an unsupported (111) nanosheet comprising 10 cationic layers of m-ZrO₂ (P21/c) (without adsorbed species) was studied in r²SCAN+rVV10 (remark: not checked against measurements), where its mean QTAIM charge of the cations in cation plane 1 from the surface (top and bottom averaged) equals 2.63 e, its mean QTAIM charge of the cations in cation plane 2 from the surface (top and bottom averaged) equals 2.67 e, its mean QTAIM charge of the cations in cation plane 3 from the surface (top and bottom averaged) equals 2.67 e, its mean QTAIM charge of the cations in cation plane 4 from the surface (top and bottom averaged) equals 2.67 e and its mean QTAIM charge of the cations in cation plane 5 from the surface (top and bottom averaged) equals 2.67 e.
Within r²SCAN+rVV10, a free-standing (001) film of 6 cation layers cut from monoclinic (P21/c) Hf0.5Zr0.5O2 (Hf and Zr in alternate planes, with 1 HCl taken up on each face per 27 Å² cell) (remark: not checked against measurements; sensitive to the arrangement of H) is found to have a cation Bader charge averaged over cation layer 1 (layer 1 at the face with the higher vacuum level) of 2.62 e, a cation Bader charge averaged over cation layer 2 (layer 1 at the face with the higher vacuum level) of 2.66 e, a cation Bader charge averaged over cation layer 3 (layer 1 at the face with the higher vacuum level) of 2.66 e, a cation Bader charge averaged over cation layer 4 (layer 1 at the face with the higher vacuum level) of 2.66 e, a cation Bader charge averaged over cation layer 5 (layer 1 at the face with the higher vacuum level) of 2.66 e and a cation Bader charge averaged over cation layer 6 (layer 1 at the face with the higher vacuum level) of 2.62 e.
a free-standing (001) slab of polar orthorhombic (Pca21) HfO₂ with 6 cation layers (polar axis: c, positive face: 2 F⁻ added per cell, negative face: 2 × (O → F) per cell, cell area: 26 Å², face labels: by as-cut polarization) was studied in r²SCAN+rVV10 (remark: not checked against measurements; the film left that phase as it relaxed, and what it became depends on the search), where its ⟨q_Bader⟩ of cations in cation layer 1 (numbered from the surface that P points to) equals 2.68 e, its ⟨q_Bader⟩ of cations in cation layer 2 (numbered from the surface that P points to) equals 2.65 e, its ⟨q_Bader⟩ of cations in cation layer 3 (numbered from the surface that P points to) equals 2.65 e, its ⟨q_Bader⟩ of cations in cation layer 4 (numbered from the surface that P points to) equals 2.65 e, its ⟨q_Bader⟩ of cations in cation layer 5 (numbered from the surface that P points to) equals 2.65 e and its ⟨q_Bader⟩ of cations in cation layer 6 (numbered from the surface that P points to) equals 2.68 e.